First-principles data

Task: estimate the r2SCAN+rVV10 result for the (11-20) face of ordered ScSe0.5S0.5 (R3m) (5.5 Å thick film).
Answer: DOS within ~0.2 eV of EF 0.631 states/eV per atom